Calculated properties

gaseous Co(PF3)2, name: bis(trifluorophosphine)cobalt by binary-encounter-Bethe (BEB) theory on G0W0 levels//ωB97X-D3(BJ) (remark: not checked against measurements) => total electron-impact ionization cross section at 8 eV 0.0569 Å², total electron-impact ionization cross section at 10 eV 0.524 Å², total electron-impact ionization cross section at 12 eV 1.06 Å², total electron-impact ionization cross section at 15 eV 1.91 Å², total electron-impact ionization cross section at 20 eV 4.03 Å², total electron-impact ionization cross section at 30 eV 8.72 Å²
the reaction CH3CH2I* → CH3CHI* + H* on Ir(111) precovered with 2.9 PF3 per nm², 1.03 nm² cell by rev-vdW-DF2 (remark: this method missed its lab check on clean surfaces' barriers; further bonds break past the saddle) => activation barrier from the adsorbed reactant 0.99 eV, energy of the transition state less that on the clean surface, both relative to the gas 0.12 eV
isolated In adatom on clean anatase TiO<sub>2</sub>(101) by HSE06+D3(BJ)//r2SCAN+rVV10 (remark: the same calculation in r2SCAN+rVV10 missed its lab check on metal adatoms; the program warned about an electronic state) => adsorption energy from the free atom (negative if bound) -2.246 eV
hydroxylated wurtzite ZnO(10-10) with 3.0 terminal OH, 3.0 bridging OH and 3.0 H<sub>2</sub>O per nm², C atom (in C5H7O2; bonded to H and 2 C) of reacted acetylacetone (enol) (split into C5H7O2 (on Zn) and H (on O)), coverage 0.75 × 10¹⁴ cm⁻² by PBEsol ΔSCF on r2SCAN+rVV10 geometries (remark: not checked against measurements; other products may be lower) => core-level C 1s binding-energy shift (relative to C bonded to H and 2 C in gaseous Hacac) -1.33 eV
V2AlC [P63/mmc], K on Al's site by r²SCAN (remark: not checked against measurements) => solution energy (against bulk K and bulk Al) 6.22 eV
Ge(100)(2×1) with 0.5 ML OH and 0.5 ML H paired on each dimer, with OH confined to one side of the row, Ti atom (in Cl3Ti; bonded to 3 Cl, and to O of the surface) of the adsorbed product of the step O-H* + TiCl4 → O-TiCl3* + HCl, coverage 0.78 × 10¹⁴ cm⁻² by r2SCAN ΔSCF on r2SCAN+rVV10 geometries (remark: not checked against measurements; the product may have lower forms; less sure, as electrons probably drifted into a level that the hole pulls down; less sure for a transition metal in a compound) => core-level Ti 2p3/2 binding-energy shift (relative to Ti bonded to 4 Cl in gaseous TiCl4) -3.07 eV, final-state (screening) part of the Ti 2p3/2 shift (relative to Ti bonded to 4 Cl in gaseous TiCl4) -2.09 eV
C (carbon) [#227], C self-interstitial, charge -2, Cs symmetry, local vibrational mode: the 3rd highest of 3 found about its light atoms by RPBE at r2SCAN's lattice (remark: the structure may be metastable in r2SCAN) => harmonic wavenumber 1455 cm-1
amorphous oxide with a metal composition of In:Ga:Zn = 3:1:2, O atom (neighbours Ga at 1.82 Å (which has 4 O), Zn at 2.00 Å (3 O), In at 2.11 Å (5 O), Zn at 2.24 Å (6 O); 2.41 Å from the defect) at an O vacancy holding one H (charge -1; as H on metal; the missing O was bonded to 1 In and 2 Zn; nearest metals Zn at 1.8 Å, In at 1.9 Å, Zn at 1.9 Å, In at 3.1 Å and Ga at 3.5 Å) by r²SCAN (remark: such values missed their lab check; a learned potential made the glass; it may ionize in a larger cell; metals trap two of the electrons, and in HSE06 such forms are almost never as stable as charge +1; the sign means little, as η is near 1) => quadrupole coupling C_Q of ¹⁷O 2.32 MHz, field-gradient asymmetry η 0.84
adsorbed CHNC(CH<sub>3</sub>)NCH on Al/Ru-terminated RuAl(110) by rev-vdW-DF2 (remark: this method missed its lab check; some starts fell apart, so it may be short-lived) => formation energy (against CH4(g), NH3(g) and H2(g)) 4.07 eV
beta-Ga2O3 [C2/m], Ca on Ga's site next to a vacancy of O, on the Ga site with 4 O neighbours at a mean 1.84 Å and the O site with 3 Ga neighbours at a mean 1.91 Å, net spin 2 μB at charge +3 and 1 μB at charge +2 by HSE06 (remark: the carrier changes its orbital on the way; the host also self-traps holes; from an extrapolated curve; such barriers missed their lab check, and real ones can be far lower) => Marcus capture barrier (hole capture at charge +2) 0.17 eV
θ-aluminum(III) oxide, Zr<sub>i</sub> diffusion, path: the lowest for long-range travel along one line, charge +2 by PBEsol (remark: a rival form or path lies close; not checked against measurements) => lowest principal value of the saddle's elastic dipole less the ground state's orientation average (positive if it expands the crystal) -11.7 eV, middle principal value of the saddle's elastic dipole less the ground state's orientation average (positive if it expands the crystal) -4.2 eV, highest principal value of the saddle's elastic dipole less the ground state's orientation average (positive if it expands the crystal) 12.0 eV
CH4 adsorbed on Sc/Si-terminated ScSi(010) (axes c < a < b) by detailed balance with unit sticking on optB88-vdW//rev-vdW-DF2 (remark: the same calculation in rev-vdW-DF2 missed its lab check on binding energies) => log10 of the desorption rate constant in s⁻¹ (200 °C) 10.8, log10 of the desorption rate constant in s⁻¹ (300 °C) 11.2, log10 of the desorption rate constant in s⁻¹ (400 °C) 11.4
monoclinic zirconium(IV) oxide, substitutional Sc on the Zr site paired with substitutional Ta on the Zr site, charge -1, spin 1/2, about C1 symmetry, nucleus: Zr with 7 O at 2.05 to 2.28 Å, 3.45 Å from the atom with the most spin by DD-PBE0 on HSE06 geometries (remark: hardly checked against measurements for such a metal; the isotropic part is numerically unsure by about 3 MHz; the isotropic part lacks core polarization) => isotropic ⁹¹Zr hyperfine coupling a -12.2 MHz
gas-phase protolysis Pt(CH2CHCH2)2 + CH3C(O)OH → Pt(CH2CHCH2)(CH3C(O)O) + CH3CHCH2 by transition-state theory with Eckart tunneling on ωB97M-V//ωB97X-D3(BJ) (remark: this method missed its lab check on rates; part of the path wasn't followed, so the barrier may be higher) => log10 of the rate constant in cm³ molecule⁻¹ s⁻¹ (100 °C, high-pressure limit) -22.4, log10 of the rate constant in cm³ molecule⁻¹ s⁻¹ (200 °C, high-pressure limit) -20.9, log10 of the rate constant in cm³ molecule⁻¹ s⁻¹ (300 °C, high-pressure limit) -19.8, log10 of the rate constant in cm³ molecule⁻¹ s⁻¹ (400 °C, high-pressure limit) -19.1
otherwise H-covered AlN(0001), reaction Ga(C2H5)3(g) + NH2* → NH(Ga(C2H5)2)* + C2H6(g) (exchange with a surface group; the two bonds swap partners) at a surface Al atom, H on three top atoms in four, a neighbouring Al bears H, 1.00 nm² cell by transition-state theory on RPBE//r2SCAN+rVV10 (remark: not checked against measurements; a higher saddle may lie on the way; a lower path may exist; the saddle covers only a later part of the step; the saddle may be that of another motion; the surface rearranged as it relaxed) => log10 of the rate constant of crossing the barrier in s⁻¹ (from an intermediate, 1100 °C) 9.2, log10 of the rate constant of crossing the barrier in s⁻¹ (from an intermediate, 1350 °C) 9.9, log10 of the rate constant of crossing the barrier in s⁻¹ (from an intermediate, 1600 °C) 10.3
bare W(110), surface W atom (bonded to 2 H and 10 W; level with the adsorbate-free surface's top heavy atom) beside reacted H2Se (split into Se (on W) and 2 × H (on W)), coverage 0.88 per nm² by r2SCAN+rVV10 (remark: other products may be lower) => shortest bond length W-H 2.03 Å, longest bond length W-H 2.07 Å, shortest bond length W-W 2.69 Å, longest bond length W-W 3.19 Å